Computed values

crystal & system & functional & remark & result \\
\hline
the reactant complex of the gas-phase reaction Hf(CH3)2Cp2 + Si(OH)(OSiH3)3 → Hf(OSi(OSiH3)3)(CH3)2Cp + CpH & singlet; second reactant: a molecular model of a lone silanol; surface modeled: silica & PBE0-D3(BJ)//ωB97X-D3(BJ) & not checked against measurements & enthalpy minus the summed enthalpies of the isolated reactants, all at 298 K -32.9 kJ/mol \\
polar orthorhombic (Pca21) HfO2 with Mg on 3.12% of the cation sites and compensating vacancies on 1.56% of the O sites & (111) film at +1% biaxial strain, one quasi-random Hf31MgO63 cell & HSE06 on r2SCAN+rVV10 geometries & not checked against measurements & computed band gap (counting any defect levels) 5.4 eV \\
gaseous PbBr2⁻ & doublet, anion of: lead dibromide & ωB97X-D3(BJ) & - & harmonic vibrational frequency of mode 1 of 3 (ascending order) 51 cm^-1; harmonic vibrational frequency of mode 2 of 3 (ascending order) 169 cm^-1; harmonic vibrational frequency of mode 3 of 3 (ascending order) 182 cm^-1 \\
short-circuited Mo(110)/Hf0.5Zr0.5O2(001)/Mo(110) capacitor with a polar Pca2_1 film & 8 cation planes thick, ordered alloy, bcc Mo strained to fit the film, abrupt single-domain model, polarization counted from cubic fluorite, with 1 O added for each outermost cation at its top interface, polarized away from the top interface, at the interface that the polarization points toward & r2SCAN+rVV10 & not checked against measurements; the film reconstructed here & distance between the film's outermost cation plane and the first electrode plane 2.58 Å; first-layer buckling of the electrode 0.28 Å; σ_Bader (electrode half next to the interface) 0.42 e/nm²; mean QTAIM charge of the outermost O atoms in the film -1.26 e; maximum protrusion of film oxygen beyond the film's outermost cations 1.12 Å \\
otherwise H-saturated Si(001)(2×1) & reaction GeH4(g) → GeH3* + H* (dissociative adsorption) at the two atoms of one dimer (bare Si and bare Si), slab model with a 2.36 nm² lateral cell & HSE06-D3(BJ)//r2SCAN+rVV10 & not checked against measurements & E_ads before reaction (negative = bound) -0.43 eV; E(product) − E(separated reactants) -2.59 eV \\
gaseous TiCl2(OH)2 & name: dichlorodihydroxotitanium & binary-encounter-Bethe (BEB) theory on Hartree-Fock orbitals with an ωB97M-V threshold & not checked against measurements; Hartree-Fock's electronic state may differ from DFT's & peak electron-impact total ionization cross section (TICS) 12.3 Å²; electron impact energy at maximum σ_ion 81 eV \\
gas-phase dissociation MoCp(CO)3 → Mo(CO)3 + Cp & - & r2SCAN-D4//ωB97X-D3(BJ) & not checked against measurements & BDE(0 K) 3.69 eV \\
Al/Sc-terminated Al3Sc(111) with one Al atom 4.9 Å below the surface replaced by W & - & r2SCAN+rVV10 on rescaled rev-vdW-DF2 geometries & the same calculation in rev-vdW-DF2 missed its lab check on pure metals & reaction energy ΔE for host + W(s) → W-substituted host + Al(s) 1.58 eV \\